zinc silicate-II, Ag_i / the study of a defect (r2SCAN, against HSE06's band edges) / ΔH_f of the defect at E_F = E_VBM + E_g/2 in its most favorable growth limit 2.86 eV / energy to form the interstitial from its elemental reservoir at a mid-gap Fermi level 2.86 eV